DFT results

Formula  Space group  Case  Theory  Remark  Result
In2Ga2SSe3  P3m1  Ge substituting for Ga (next to 1 In and 3 Se), under +1% of biaxial strain in the (0001) plane (on the ordered crystal's own axes), 1 in 8  r²SCAN+rVV10  -  substitutional energy 1.66 eV
La2BiO2  I4/mmm  (101) surface, 11.6 Å film  DFT (r2SCAN)  -  near-Fermi-level density of states (DOS, window half-width ≈ 0.2 eV) 0.116 states/eV per atom
TiSeTe  P3̄m1  point defect Se(Te)⁰, +1% biaxial strain in the (0001) plane of the ordered structure, 24-atom supercell, referenced to the pure elements  PET-OMAD-S (machine-learned potential)  doubtful: it includes the strain energy of another functional's geometry  energy of formation -0.53 eV
silver copper indium telluride AgCuIn₂Te₄  I4̄  point defect Cd(In) (site 1 of 2), on 1 of 8 sublattice sites  DFT (PBE)  -  substitutional energy 0.15 eV